ordered MgS0.8Te0.2 (I-4); SevenNet-l3i5 (machine-learned potential); formation energy: -1.29 eV per atom